Computed values

r2SCAN ΔSCF predicts that an O atom (neighbours Zn at 1.94 Å (which has 4 O), Zn at 2.00 Å (5 O), Zn at 2.03 Å (5 O), In at 2.29 Å (6 O); 3.51 Å from the defect) at an O vacancy holding one H (charge -1; as H on metal; the missing O was bonded to 1 In, 1 Ga and 1 Zn; nearest metals Ga at 1.8 Å, Zn at 2.1 Å, In at 2.6 Å, Zn at 2.7 Å and Zn at 3.3 Å) in amorphous InGaZnO<sub>4</sub> (remark: not checked against measurements; a learned potential made the glass; it may ionize in a larger cell; metals trap two of the electrons, and in HSE06 such forms are almost never as stable as charge +1; includes a lasting rearrangement of the glass; without the cell's charged background, about 0.2 eV higher per unit of positive charge) has an O 1s core-level binding energy shift relative to the O average in the defect-free film of -1.25 eV.